According to r²SCAN with HSE06 band edges, Fe on In's site in InAl3P4 in P-43m (an ordered alloy) (remark: such peaks were too low in GaN; this method missed its lab check on levels) has a peak photon energy emitted if hole capture by the -1 charge state is radiative of 1.29 eV.
At the r²SCAN+rVV10 with HSE06 band edges level, Co on As's site in monoclinic As2Se3 in P21/c (on the 4e site with 3 Se neighbours at a mean 2.42 Å) (remark: such peaks were too low in GaN; this method missed its lab check on levels) shows a peak emission energy E_em for electron capture at charge 0 (if radiative) of 1.07 eV.